At the r²SCAN level, I1 Mo1 S1 (F-43m) shows a mean Bader charge (Mo) of 1.11 e, a mean Bader charge (S) of -0.72 e and a mean Bader charge (I) of -0.39 e.
According to r²SCAN, YPd9Ga2 (P4/mmm) has a field gradient Vzz (Y) of -0.45 ×10²¹ V/m², a field gradient's asymmetry (Y) of 0.00, a field gradient Vzz (Ga) of -0.56 ×10²¹ V/m², a field gradient's asymmetry (Ga) of 0.00, a quadrupole coupling size (Ga) of 2.31 MHz and a highest NQR line (Ga) of 1.15 MHz.
According to r²SCAN + SOC, As1 Hg2 O7 V1 (Cm) has a r2SCAN gap with the coupling of 1.90 eV.
According to r²SCAN+U, Ag1 O14 P4 V2 (P-1) has a shear modulus of 40.9 GPa, a Young's modulus of 105 GPa, a Poisson ratio of 0.28, a density of 3.61 g/cm³, a hydrostatic bulk modulus of 71.2 GPa and a universal anisotropy index of 2.7.
According to r²SCAN+rVV10, C11H12O5 (P-1) has a volume of 8.5 Å³/atom.
According to r²SCAN+U+rVV10, Fr2MnI6 (Fm-3m) has an electrons per atom (filled shells, Mn 3d) of 5.3, a band centre from the Fermi level (filled shells, Mn 3d) of -4.14 eV, an electrons per atom (filled shells, I 5p) of 5.4 and a band centre from the Fermi level (filled shells, I 5p) of -1.45 eV.
According to r²SCAN, C5 Fe3 Y4 (C2/m) has a resistivity times mean free path along worst axis of 112 ×10⁻¹⁶ Ω m².
At the r²SCAN level, Cu2 Pt1 Sc3 (P-3m1) shows an electrons per atom (filled shells, Sc 3d) of 1.9, a band centre from the Fermi level (filled shells, Sc 3d) of -2.27 eV, an electrons per atom (filled shells, Pt 5d) of 9.0, a band centre from the Fermi level (filled shells, Pt 5d) of -3.99 eV, an electrons per atom (filled shells, Cu 3d) of 9.7 and a band centre from the Fermi level (filled shells, Cu 3d) of -3.28 eV.
According to r²SCAN, GdMo2Al4 (I4/mmm) has a shear modulus of 90.4 GPa, a Young's modulus of 223 GPa, a Poisson ratio of 0.23, a density of 6.26 g/cm³, a hydrostatic bulk modulus of 138 GPa and a universal anisotropy index of 0.21.
At the r²SCAN level, Ga1 Mo1 Sc1 (Imma) shows a formation energy of -0.38 eV/atom.
According to r²SCAN, Pd6 Pt1 Zn5 (Immm) has a formation energy of -0.54 eV/atom.
At the r²SCAN level, N1 Ni2 Ti6 (C2/m) shows a resistivity times mean free path along worst axis of 21.5 ×10⁻¹⁶ Ω m².
According to r²SCAN, Ba1 Ni4 P4 Sc1 (P4/mmm) has an elastic constant (C11) of 202 GPa, an elastic constant (C12) of 38.6 GPa, an elastic constant (C13) of 86.2 GPa, an elastic constant (C33) of 152 GPa, an elastic constant (C44) of 61.9 GPa and an elastic constant (C66) of 38.7 GPa.
According to r²SCAN+rVV10, Bi1 Ga1 Ge2 (I-42d) has a plasma frequency of 1.52 eV, a rms Fermi velocity of 5.64 ×10⁵ m/s, a resistivity times mean free path of 127 ×10⁻¹⁶ Ω m², a lowest plasma frequency of 1.49 eV, a highest plasma frequency of 1.53 eV and a resistivity times mean free path along best axis of 125 ×10⁻¹⁶ Ω m².
According to r²SCAN, Ga2 Pd8 Te1 (C2/m) has a unscreened plasma energy of free electrons of 4.54 eV, a least unscreened plasma energy over polarisations of 3.72 eV, a plasmonic quality −ε1/ε2 at 633 nm of 0.20, a sunlight absorbed by an opaque piece of 39 %, a daylight through a 10 nm film of 28 % and a width of hyperbolic range of 0.00 eV.
According to r²SCAN+U, Ba6 Mn2 Na2 O17 Ru2 (P63/mmc) has a mean Bader charge (Na) of 0.88 e, a mean Bader charge (Ba) of 1.62 e, a mean Bader charge (Mn) of 1.94 e, a mean Bader charge (Ru) of 2.01 e and a mean Bader charge (O) of -1.14 e.